Crystal; System; Method; Remark; log₁₀ of the net reaction rate per surface site (s⁻¹) at 150 °C, side reactions ignored; log₁₀ of the net reaction rate per surface site (s⁻¹) at 250 °C, side reactions ignored; log₁₀ of the net reaction rate per surface site (s⁻¹) at 350 °C, side reactions ignored; log₁₀ of the net reaction rate per surface site (s⁻¹) at 450 °C, side reactions ignored
bare W(110); "reaction HexSH → C6H13S* + H* (by C-H scission; HexSH = hexanethiol), 1.13 nm² cell, gas at 10 Pa"; transition-state theory on optB88-vdW//r2SCAN+rVV10; "r2SCAN+rVV10 missed its lab check on sticking probabilities; with estimated vibrations"; 4.0; 4.3; 4.3; 4.3